Crystal	Space group	System	Method	Result
Heusler AlCu2Ti	-	-	r²SCAN	formation energy -0.34 eV/atom
Br2Ho2Si	R-3m	-	r²SCAN+D4	volume 28.4 Å³/atom
MgZr2Be2	P4/mbm	(201) surface	r²SCAN	work function 3.97 eV
cesium manganese sulfide (Cs2MnS2)	Ibam	-	r²SCAN	formation energy -1.34 eV/atom
calcium niobium carbide (CaNb15C8)	Cm	-	r²SCAN	volume 14.4 Å³/atom
AlCuSTe	I2_12_12_1	-	HSE	calculated band gap 1.77 eV
iron boride (Fe3B2)	P4/mbm	-	r²SCAN	net magnetic moment 1.44 μB/atom
LaPtAl3 intermetallic	I4mm	-	r²SCAN	net magnetic moment 0.00 μB/atom
Ag16B8In7S32Sb	I-4	-	HSEsol	formation energy -0.41 eV/atom
BeGa2GeN4	I-42m	-	r²SCAN	density 5.59 g/cm³; energy above competing phases 33 meV/atom; cohesive energy 4.74 eV/atom
SmRhBi intermetallic	Pnma	(210) surface	the study of adsorption in HSE06 (starting from r²SCAN's structures)	adsorption energy of H by HSE06 -0.70 eV; adsorption energy of CO by HSE06 -1.96 eV; adsorption energy of H less that of CO by HSE06 1.26 eV
MgAl2Po4	I-4	-	G0W0 from r²SCAN	calculated band gap by G0W0 2.16 eV
dimorphite (As4S3)	Pnma	(111) surface	r²SCAN+rVV10	surface energy 0.17 J/m2
sodium lead sulfide (Na2Pb3S4)	R-3m	(0001) surface	band alignment in G0W0 (on r²SCAN's bands)	ionisation energy by G0W0 3.38 eV; electron affinity by G0W0 1.71 eV
nickeline (AsNi)	-	(10-10) surface, slab: large	RPBE	adsorption energy of H2O by RPBE -0.04 eV; adsorption energy of NH3 by RPBE -0.17 eV; adsorption energy of H2O less that of NH3 by RPBE 0.126 eV
V3AsTe3	P63/m	double counting: following, kelvin: 600	r²SCAN+DMFT at 600 K, paramagnetic	paramagnet's gap by DMFT 0.0 eV
copper beryllium gallium telluride (CuBe2GaTe4)	I-42m	(102) surface	r²SCAN+rVV10	surface energy 0.54 J/m2
MgAg7Zn4 intermetallic	Cmmm	(110) surface	r²SCAN	surface energy 1.04 J/m2
Ti2Ni3Be	P63/mmc	(10-10) surface	r²SCAN	surface energy 2.48 J/m2
titanium zinc germanide (Ti4ZnGe7)	I-4m2	-	DFT-LDA	volume 15.1 Å³/atom
TiVO3	R-3	-	r²SCAN	formation energy -2.99 eV/atom
Pt3CuAl intermetallic	Cmmm	-	r²SCAN	density 15.85 g/cm³; energy above competing phases 39 meV/atom; cohesive energy 5.50 eV/atom; states at Fermi level 0.47 per eV per atom
palladium sulfide (Pd2S3)	Pmmn	-	vdW-DF-cx	step in the vacuum level across a free layer 0.00 eV
nickel boride (Ni5B3)	Cmcm	-	r²SCAN	volume 8.7 Å³/atom
iridium silicide (Ir2Si)	Pnma	(011) surface	r²SCAN	surface energy 2.33 J/m2
thortveitite-type Cd2O7V2	-	-	a search for hops corrected in HSE06 (with a learned potential, which alone relaxed some or all structures)	migration barrier for interstitial Cu along the easiest path, by HSE06 0.299 eV
Cu2PdTe6	P-31m	neutral Cu vacancy	r²SCAN+rVV10	change of the net moment by a vacancy 0.00 μB
Y2RuIn intermetallic	P4/mmm	-	r²SCAN	formation energy -0.52 eV/atom
GdMnAl4 intermetallic	Pmma	-	r²SCAN	largest atomic moment 7.18 μB; magnetisation 0.58 T; size of the spin polarisation at Fermi level 69 %; lead of parallel spins over the best other order -64 meV per magnetic atom
barium magnesium oxide (BaMg2O3)	C2/m	-	r²SCAN	formation energy -2.74 eV/atom
In2AlN3	Cmc21	-	HSE	calculated least direct gap 2.06 eV; calculated band gap with spin-orbit coupling 2.06 eV
Sr2Ag6In intermetallic	P-3m1	compare: mixture	GGA-PBEsol	volume in PBEsol 22.31 Å³ per atom; formation energy in PBEsol -0.217 eV per atom